a TlBiTe2(10-14)/BeTe(110) junction was studied in r²SCAN+rVV10 with HSE06 band edges, where its barrier height for electrons going from the substrate to the film equals -1.82 eV.
a CuAlS2(110)/BeSe(110) junction was studied in r²SCAN+rVV10 (remark: this method missed its lab check), where its barrier height for electrons going from the substrate to the film equals -0.15 eV.
Within DFT-HSE06, a Si(110)/BeTe(110) junction (remark: this method missed its lab check) is found to have a barrier height for electrons going from the substrate to the film of -1.07 eV.
Within r²SCAN+rVV10 with HSE06 band edges, F-43m GaP(110) on I-42d CuGaSe2(110) (remark: this method missed its lab check) is found to have a barrier height for electrons going from the substrate to the film of 0.65 eV.
an InAs(110)/AlSb(110) junction was studied in DFT-HSE06 (remark: this method missed its lab check), where its barrier height for electrons going from the substrate to the film equals -1.53 eV. Measurements on the interface of AlSb with InAs find a conduction band offset of 1.35 eV (in size).
Within r²SCAN+rVV10 with dielectric-dependent hybrid r²SCAN band edges, I-42d CuGaSe2(110) on F-43m BeTe(110) (remark: this method missed its lab check) is found to have a barrier height for electrons going from the substrate to the film of -1.32 eV.
a CuAlSe2(110)/AlAs(110) junction was studied in r²SCAN+rVV10 with HSE06 band edges (remark: this method missed its lab check), where its barrier height for electrons going from the substrate to the film equals 0.11 eV.
a cubic CdSe(110)/CuInTe2(110) junction was studied in r²SCAN+rVV10 (remark: this method missed its lab check), where its barrier height for electrons going from the substrate to the film equals -0.58 eV.
Within r²SCAN+rVV10 with HSE06 band edges, a GaSb(100)/ZnTe(100) junction, lattice match 2 (remark: this method missed its lab check) is found to have a barrier height for electrons going from the substrate to the film of -0.90 eV. Experimentally, the interface of GaSb with ZnTe has a conduction band offset of 1.25 eV (in size, crystalline ZnTe on GaSb(110), photoemission).
Within DFT-HSE06, a GaP(110)/CuGaS2(110) junction (remark: this method missed its lab check) is found to have a barrier height for electrons going from the substrate to the film of 0.25 eV.
Within DFT-HSE06, an InSb(110)/CdTe(110) junction (remark: this method missed its lab check) is found to have a barrier height for electrons going from the substrate to the film of -0.45 eV.
Within r²SCAN+rVV10 with HSE06 band edges, a cubic GaN(110)/BP(110) junction (remark: this method missed its lab check) is found to have a barrier height for electrons going from the substrate to the film of -0.92 eV.
Within DFT-HSE06, a GaAs(110)/cubic CdS(110) junction (remark: this method missed its lab check) is found to have a barrier height for electrons going from the substrate to the film of 0.61 eV.
an InP(110)/CuGaTe2(110) junction was studied in r²SCAN+rVV10 with HSE06 band edges (remark: this method missed its lab check), where its barrier height for electrons going from the substrate to the film equals -0.50 eV.
Within DFT-HSE06, a GaSb(100)/InAs(100) junction, lattice match 3 (remark: this method missed its lab check) is found to have a barrier height for electrons going from the substrate to the film of 0.97 eV. As measured, the interface of InAs with GaSb has a conduction band offset of 0.88 eV (GaSb's edge is the higher, 300 K).
F-43m ZnS(110) on I-42d CuGaSe2(110) was studied in DFT-HSE06 (remark: this method missed its lab check), where its barrier height for electrons going from the substrate to the film equals 0.72 eV.
Within r²SCAN+rVV10, an InP(110)/CuInSe2(110) junction (remark: this method missed its lab check) is found to have a barrier height for electrons going from the substrate to the film of 0.53 eV.
Within r²SCAN+rVV10 with dielectric-dependent hybrid r²SCAN band edges, a cubic CdS(110)/CuGaTe2(110) junction (remark: this method missed its lab check) is found to have a barrier height for electrons going from the substrate to the film of -0.49 eV.
a cubic ZnS(110)/GaP(110) junction was studied in r²SCAN+rVV10 with dielectric-dependent hybrid r²SCAN band edges (remark: this method missed its lab check), where its barrier height for electrons going from the substrate to the film equals 0.34 eV.
a cubic CdSe(110)/InP(110) junction was studied in r²SCAN+rVV10 with dielectric-dependent hybrid r²SCAN band edges (remark: this method missed its lab check), where its barrier height for electrons going from the substrate to the film equals -0.40 eV.
Within DFT-HSE06, an AlP(110)/ZnSe(110) junction (remark: this method missed its lab check) is found to have a barrier height for electrons going from the substrate to the film of -0.20 eV.
a cubic CdSe(110)/GaSb(110) junction was studied in DFT-HSE06 (remark: this method missed its lab check), where its barrier height for electrons going from the substrate to the film equals -0.74 eV.
Within r²SCAN+rVV10, a BeTe(110)/GaP(110) junction (remark: this method missed its lab check) is found to have a barrier height for electrons going from the substrate to the film of 0.66 eV.
a cubic CdS(110)/ZnTe(110) junction was studied in r²SCAN+rVV10 with HSE06 band edges (remark: this method missed its lab check), where its barrier height for electrons going from the substrate to the film equals -1.20 eV.
a ZnTe(100)/InP(100) junction, lattice match 2 was studied in r²SCAN+rVV10 with HSE06 band edges (remark: this method missed its lab check), where its barrier height for electrons going from the substrate to the film equals 1.26 eV.
an InP(110)/ZnSe(110) junction was studied in r²SCAN+rVV10 with HSE06 band edges (remark: this method missed its lab check), where its barrier height for electrons going from the substrate to the film equals -0.38 eV.
Within r²SCAN+rVV10, a hexagonal GaN(11-20)/cubic C(100) junction (remark: this method missed its lab check) is found to have a barrier height for electrons going from the substrate to the film of -3.47 eV. As measured, C on GaN has a Schottky barrier for electrons of 1.24 eV (graphene contact).
Within r²SCAN+rVV10 with HSE06 band edges, a TlBiTe2(10-14)/K2PdCl6(110) junction is found to have a barrier height for electrons going from the substrate to the film of 0.09 eV.
a GaAs(100)/BeTe(100) junction, lattice match 2 was studied in DFT-HSE06 (remark: this method missed its lab check), where its barrier height for electrons going from the substrate to the film equals -1.18 eV.
Within r²SCAN+rVV10, a CuInSe2(110)/CuInS2(110) junction (remark: this method missed its lab check) is found to have a barrier height for electrons going from the substrate to the film of -0.14 eV.
Within DFT-HSE06, a ZnTe(110)/InAs(110) junction (remark: this method missed its lab check) is found to have a barrier height for electrons going from the substrate to the film of 1.64 eV.
Within r²SCAN+rVV10, a MgO(100)/GaAs(100) junction, lattice match 2 (remark: this method missed its lab check) is found to have a barrier height for electrons going from the substrate to the film of 2.51 eV. In experiments on the interface of GaAs with MgO, the conduction band offset is 2.2 eV (MgO's edge is the higher, n-type GaAs).